{"compound": "PtTe", "space_group": "No. 166", "system": "+1.6% biaxial strain in the (0001) plane", "method": "rVV10", "density of states within about 0.2 eV of the Fermi level [states/eV per atom]": 0.524, "mean Fermi velocity [10⁵ m/s]": 7.242, "energy relative to the unstrained cell [meV/atom]": 5.380, "mean in-plane stress, positive in tension [GPa]": 2.167}